DFT results

| Compound | Space group | Case | Functional | Remark | Result |
|---|---|---|---|---|---|
| CaO | Fm-3m | cleavage on the (110) plane, cut between atomic planes 1.69 Å apart, with Ca and O outermost on both sides | DFT (r2SCAN) | - | traction (at a rigid opening of 0.15 Å) 11.0 GPa; traction (at a rigid opening of 0.3 Å) 17.6 GPa; traction (at a rigid opening of 0.45 Å) 21.1 GPa; traction (at a rigid opening of 0.6 Å) 22.3 GPa; traction (at a rigid opening of 0.8 Å) 21.6 GPa; traction (at a rigid opening of 1.05 Å) 19.0 GPa |
| alpha-Al2O3 | - | Pt_Al, charge +2, spin 1/2, about C1 symmetry, nucleus: Pt with 6 O at 1.90 to 1.98 Å, part of the defect and with the most spin | r2SCAN on HSE06 geometries | transition-metal guests' couplings missed their lab check; much of the isotropic part may be the PAW potential's error; the orbital term is left out, and may be large; in a test radical the isotropic part was over 25% off the all-electron value | isotropic ¹⁹⁵Pt hyperfine coupling a -364 MHz |
| hydroxylated m-HfO2(-111) with terminal and bridging OH coverages of 2.3 and 2.3 nm⁻² | - | surface O atom (bonded to 3 Hf, and to Si of the adsorbate; 0.9 Å below the adsorbate-free surface's top heavy atom) beside intact adsorbed SiH2(NEt2)2, 0.57 nm⁻² coverage | r2SCAN ΔSCF on r2SCAN+rVV10 geometries | its lab check passed, but had no case like this | core-level O 1s binding energy (from the vacuum level of the adsorbate-free surface, calibrated to one measured line) 536.07 eV; core-level O 1s binding-energy shift (relative to the substrate's own line) 0.87 eV; initial-state part of the O 1s shift (relative to the substrate's own line) 0.53 eV; final-state (screening) part of the O 1s shift (relative to the substrate's own line) 0.34 eV |
| amorphous InGaZnO4 | - | O atom (bonded to 2 In, 1 Ga and 1 Zn; 3.36 Å from the defect) at an O vacancy holding one H (charge -1; as H on metal; the missing O was bonded to 2 Ga and 1 Zn; nearest metals Ga at 1.4 Å, Zn at 1.9 Å, Ga at 2.3 Å, Ga at 3.0 Å and Zn at 3.4 Å) | LAK on r2SCAN geometries | such values missed their lab check; a learned potential made the glass; it may ionize in a larger cell; metals trap two of the electrons, and in HSE06 such forms are almost never as stable as charge +1 | quadrupole coupling C_Q of ¹⁷O 2.39 MHz |